DFT results

Ba$_3$Bi$_2$N$_2$Sr$_3$ (space group #194) by a photodiode's simulation (drift-diffusion, with HSE06's gap and carriers and r2SCAN+rVV10's spectrum) -> PD bandwidth 5.44 GHz, bandwidth-efficiency product (BEP) 5.08 GHz, J$_{sat}$ 1586.3 A/cm², quantum efficiency at a wavelength of 980 nm 93 %
Cu2ZnSiTeS3 (space group Cm) by a photodiode's simulation (drift-diffusion, with HSE06's gap and AMSET on r2SCAN's bands) -> PD bandwidth 14.73 GHz, bandwidth-efficiency product (BEP) 8.18 GHz, J$_{sat}$ 3709.8 A/cm²
ilmenite-type magnesium metagermanate (space group #148) by a photodiode's simulation (drift-diffusion, with HSE06's gap and AMSET on r2SCAN's bands) -> PD bandwidth 9.84 GHz, bandwidth-efficiency product (BEP) 9.84 GHz, J$_{sat}$ 1112.7 A/cm², quantum efficiency at a wavelength of 193 nm 100 %
AsAuS (space group #29), wavelength: 980, thickness: 1500, diameter: 20, bias: 2, gap: G0W0, bands: hse06 by a photodiode's simulation (drift-diffusion, with G0W0's gap, HSE06's carriers and r2SCAN+rVV10's spectrum) -> PD bandwidth 9.71 GHz, quantum efficiency at a wavelength of 980 nm 98 %, bandwidth-efficiency product (BEP) 9.54 GHz, J$_{sat}$ 1252.4 A/cm²
Dy$_3$GaS$_6$ (space group #36) by a photodiode's simulation (drift-diffusion, with HSE06's gap and AMSET on r2SCAN's bands) -> PD bandwidth 15.33 GHz, bandwidth-efficiency product (BEP) 0.25 GHz, J$_{sat}$ 5189.9 A/cm²
BrNbTe$_4$ (space group #15) by a photodiode's simulation (drift-diffusion, with HSE06's gap and AMSET on r2SCAN's bands) -> PD bandwidth 0.96 GHz, bandwidth-efficiency product (BEP) 0.96 GHz, J$_{sat}$ 83.6 A/cm², quantum efficiency at a wavelength of 355 nm 100 %
orthorhombic BaNiO2 (space group Cmcm, #63) by a photodiode's simulation (drift-diffusion, with HSE06's gap and AMSET on r2SCAN+U's bands) -> PD bandwidth 2.37 GHz, bandwidth-efficiency product (BEP) 0.53 GHz, J$_{sat}$ 2708.5 A/cm²
Bi$_3$O$_2$S$_3$ (space group #12), wavelength: 980, thickness: 1500, diameter: 20, bias: 2, gap: HSE06, bands: hse06 by a photodiode's simulation (drift-diffusion, with HSE06's gap and carriers and r2SCAN's spectrum) -> PD bandwidth 3.26 GHz, quantum efficiency at a wavelength of 980 nm 99 %, bandwidth-efficiency product (BEP) 3.24 GHz, J$_{sat}$ 2255.9 A/cm²
GeTe$_2$ (germanium ditelluride) (space group #122) by a photodiode's simulation (drift-diffusion, with HSE06's gap and carriers and r2SCAN+rVV10's spectrum) (remark: for evenly absorbed light, since the calculation absorbs none) -> PD bandwidth 4.60 GHz, J$_{sat}$ 951.2 A/cm²
GeO2 (space group Pa-3), wavelength: 248, thickness: 2000, diameter: 50, bias: 3, gap: HSE06, bands: semilocal, electron mobility: 190 by a photodiode's simulation (drift-diffusion from r2SCAN+rVV10 and HSE06, with an input set by hand) (remark: with an input set by hand) -> PD bandwidth 8.59 GHz, quantum efficiency at a wavelength of 248 nm 100 %, bandwidth-efficiency product (BEP) 8.59 GHz, J$_{sat}$ 789.1 A/cm²
K$_2$PbO$_3$ (potassium plumbate) (space group #36) by a photodiode's simulation (drift-diffusion, with HSE06's gap and AMSET on r2SCAN's bands) -> PD bandwidth 1.28 GHz, bandwidth-efficiency product (BEP) 1.28 GHz, J$_{sat}$ 59.8 A/cm², quantum efficiency at a wavelength of 193 nm 100 %
Cs$_4$In$_2$S$_5$ (space group #2) by a photodiode's simulation (drift-diffusion, with HSE06's gap and AMSET on r2SCAN's bands) -> PD bandwidth 0.03 GHz, bandwidth-efficiency product (BEP) 0.03 GHz, J$_{sat}$ 7.4 A/cm², quantum efficiency at a wavelength of 355 nm 87 %
BaC$_4$O$_4$ (barium squarate) (space group #140) by a photodiode's simulation (drift-diffusion, with HSE06's gap and AMSET on r2SCAN's bands) -> PD bandwidth 0.219 GHz, bandwidth-efficiency product (BEP) 0.22 GHz, J$_{sat}$ 17.5 A/cm², quantum efficiency at a wavelength of 213 nm 100 %
SbPS4 (space group P-1) by a photodiode's simulation (drift-diffusion, with HSE06's gap and AMSET on r2SCAN's bands) -> PD bandwidth 0.35 GHz, bandwidth-efficiency product (BEP) 0.35 GHz, J$_{sat}$ 29.5 A/cm², quantum efficiency at a wavelength of 355 nm 100 %
scheelite strontium tungstate (space group #88) by a photodiode's simulation (drift-diffusion, with HSE06's gap and AMSET on r2SCAN's bands) -> PD bandwidth 0.23 GHz, bandwidth-efficiency product (BEP) 0.23 GHz, J$_{sat}$ 20.7 A/cm², quantum efficiency at a wavelength of 193 nm 100 %
CaCu$_2$O$_4$ (space group #88) by a photodiode's simulation (drift-diffusion, with HSE06's gap and AMSET on r2SCAN+U's bands) (remark: for evenly absorbed light, since the calculation absorbs none) -> PD bandwidth 0.30 GHz, J$_{sat}$ 62.1 A/cm²
Hf$_2$K$_2$S$_5$ (space group #12), wavelength: 850, thickness: 1000, diameter: 20, bias: 1, gap: HSE06, bands: hse06 by a photodiode's simulation (drift-diffusion, with HSE06's gap and carriers and r2SCAN+rVV10's spectrum) (remark: for evenly absorbed light, since the calculation absorbs none) -> PD bandwidth 2.453 GHz, J$_{sat}$ 923.4 A/cm²
Ag2ZnSnTe4 (space group I-4) by a photodiode's simulation (drift-diffusion, with HSE06's gap and AMSET on r2SCAN's bands) -> PD bandwidth 94.20 GHz, bandwidth-efficiency product (BEP) 94.20 GHz, J$_{sat}$ 6066.2 A/cm², quantum efficiency at a wavelength of 630 nm 100 %
inverse spinel zinc orthostannate (space group #91), wavelength: 193, thickness: 2000, diameter: 50, bias: 3, gap: HSE06, bands: semilocal by a photodiode's simulation (drift-diffusion, with HSE06's gap and AMSET on r2SCAN's bands) -> PD bandwidth 10.63 GHz, quantum efficiency at a wavelength of 193 nm 100 %, bandwidth-efficiency product (BEP) 10.63 GHz, J$_{sat}$ 607.3 A/cm²
spinel cadmium aluminate by a photodiode's simulation (drift-diffusion, with HSE06's gap and AMSET on r2SCAN's bands) (remark: for evenly absorbed light, since the calculation absorbs none) -> PD bandwidth 2.72 GHz, J$_{sat}$ 466.6 A/cm²
Bi$_4$P$_6$Se$_{18}$ (space group #14) by a photodiode's simulation (drift-diffusion, with HSE06's gap and AMSET on r2SCAN's bands) -> PD bandwidth 0.15 GHz, bandwidth-efficiency product (BEP) 0.15 GHz, J$_{sat}$ 20.8 A/cm², quantum efficiency at a wavelength of 355 nm 100 %
BiS$_3$Sb (space group #62), wavelength: 980, thickness: 1500, diameter: 30, bias: 3, gap: HSE06, bands: hse06, hole mobility: 5.2 by a photodiode's simulation (drift-diffusion from r2SCAN and HSE06, with an input set by hand) (remark: with an input set by hand; for evenly absorbed light, since the calculation absorbs none) -> PD bandwidth 0.57 GHz, J$_{sat}$ 619.7 A/cm²
Cs$_2$Se$_3$ (space group #36) by a photodiode's simulation (drift-diffusion, with HSE06's gap and AMSET on r2SCAN's bands) -> PD bandwidth 0.49 GHz, bandwidth-efficiency product (BEP) 0.48 GHz, J$_{sat}$ 24.8 A/cm², quantum efficiency at a wavelength of 670 nm 98 %
high-temperature barium metasilicate, wavelength: 184, thickness: 2000, diameter: 50, bias: 3, gap: HSE06, bands: semilocal by a photodiode's simulation (drift-diffusion, with HSE06's gap and AMSET on r2SCAN's bands) -> PD bandwidth 0.06 GHz, quantum efficiency at a wavelength of 184 nm 55 %, bandwidth-efficiency product (BEP) 0.03 GHz, J$_{sat}$ 23.5 A/cm²